Simulation summary

We ran ωB97M-V/SMD//B3LYP-D4 with no outer waters on the reaction [MoO3(OH)]⁻ + C2H6O2 ⇌ [MoO3(C2H5O2)]⁻ + H2O in aqueous solution (ligand, in any protonation state: ethylene glycol) (remark: not checked against measurements, and ωB97M-V/SMD's mean absolute error on binding constants is 8.1 log units) and found that its log10 equilibrium constant (25 °C) is -1.8 and its standard reaction Gibbs energy at 25 °C is 10.4 kJ mol⁻¹.
We ran r²SCAN on Cl on O's site next to F on O's site in alpha-Al2O3 (R-3c) (charge 0) (remark: such values missed their lab check) and found that its initial-state O 1s ΔBE referenced to the defect-free host (1 atom, distance to defect center 2.4 Å, algebraic minimum over 2 nonequivalent sites at that distance) is -1.14 eV, its initial-state chemical shift of the oxygen 1s binding energy, referenced to the perfect lattice, for the atom with the higher value of 2 distinct kinds lying 2.4 Å from the centre of the defect is -0.26 eV, its initial-state O 1s BE shift vs. pristine bulk (one atom, 2.7 Å from defect center) is 0.42 eV, its initial-state O 1s ΔBE referenced to the defect-free host (1 atom, distance to defect center 3.2 Å, algebraic minimum over 2 nonequivalent sites at that distance) is -0.06 eV, its initial-state chemical shift of the oxygen 1s binding energy, referenced to the perfect lattice, for the atom with the higher value of 2 distinct kinds lying 3.2 Å from the centre of the defect is 0.09 eV and its initial-state O 1s ΔBE referenced to the defect-free host (1 atom, distance to defect center 3.3 Å, algebraic minimum over 2 nonequivalent sites at that distance) is -0.87 eV.
When Zr_Al at the 180° domain wall parallel to (10-10) in hexagonal wurtzite AlN (the zigzag inversion boundary IDB*, charge +1, one defect per 185 Å² of wall, wall moving held flat) is calculated with HSE06 on r2SCAN+rVV10 geometries (remark: not checked against measurements; uncorrected for its images' field, which can attract the wall), the activation energy for the domain wall to step through the defect (easier direction) is 5.384 eV, the migration barrier for the domain-wall step through the defect, harder direction is 5.409 eV, the overall energy barrier for the domain wall to pass the defect, easier direction is 5.995 eV and the overall barrier to wall passage through the defect, higher-barrier direction is 5.996 eV.
We ran ωB97X-D3(BJ) on gaseous Ir(C5Me5)(C2H4)⁺ (doublet, cation of: (ethylene)(pentamethylcyclopentadienyl)iridium) and found that its zero-point vibrational energy (ZPVE) is 7.569 eV.
We ran HSE06 ΔSCF on r2SCAN+rVV10 geometries on an O atom (bonded to H and C, and to Ti of the surface) of intact adsorbed iPrOH on hydroxylated anatase TiO2 (001) facet with 4.7 singly coordinated OH groups per nm² (coverage 0.78 per nm²) (remark: not checked against measurements; the real surface's full reconstruction is left out) and found that its core-level O 1s binding-energy shift (relative to O bonded to H and C in gaseous iPrOH) is 0.38 eV.
We ran HSE on interstitial O near the a-Al2O3/a-InGa3Zn2O8 interface (1.2 Å into the amorphous Al2O3 from interface 2, bonded to 1 Ga + 1 O + 1 Zn at charge +2, bonded to 2 Al + 1 Zn at charge -2) (remark: one site in one model; its depth differs with its charge; this method missed its lab check) and found that its isotropic HFCC (17O) of the atom with the largest spin population, charge state +1 is -52.2 MHz.
When substitutional magnesium on an tantalum site in a-Ta4N5 (mean over sites) is calculated with PBEsol on r2SCAN geometries (remark: not checked against measurements; a learned potential made the glass; some hops differ from the host atom's; only 2 sites gave a value; sites were chosen for an easy hop of the host's atom), the E_bind to an adjacent Ta vacancy (> 0 for attraction) is -0.30 eV and the vacancy-mechanism activation energy referenced to Ta self-diffusion, ΔE_m − E_b with E_b positive for attraction is -0.74 eV.
We ran transition-state theory on r2SCAN+rVV10 on the reaction HfI4 → HfI3* + I* at a full inhibitor layer of aniline (bound by aniline → C6H6N* + ½ H2; 1.9 per nm²) on clean Ru(0001) (1.57 nm² cell, gas at 10 Pa) (remark: not checked against measurements; an unconfirmed saddle; the inhibitors move aside, over an unknown barrier; with estimated vibrations) and found that its log10 of the net rate per site in s⁻¹ at 150 °C, ignoring competing reactions is 4.0, its log10 of the net rate per site in s⁻¹ at 250 °C, ignoring competing reactions is 3.9 and its log10 of the net rate per site in s⁻¹ at 350 °C, ignoring competing reactions is 3.9.